DFT results

Task: estimate the B3PW91 result for NaGeN (P63mc).
Answer: computed bandgap energy 3.10 eV

Q: What does rVV10 give for TeCl₃ (Cm, monoclinic) (remark: without LO-TO splitting)?
A: The highest phonon wavenumber at q = 0 (without LO–TO splitting) is 294 cm-1.

Q: What does DFT (PBEsol) give for Hf3Rh2Cu (P4/mmm)?
A: The lowest optical-branch frequency at the BZ center (negative for an imaginary mode) is 60.13 cm-1.

Task: estimate the vdW-DF3-opt1 result for CdSe (Fm3̄m, cubic) (P = 1 GPa).
Answer: density of states within about 0.2 eV of the Fermi energy 0.330 states/eV per atom and avg. Fermi velocity v_F 4.265 10⁵ m/s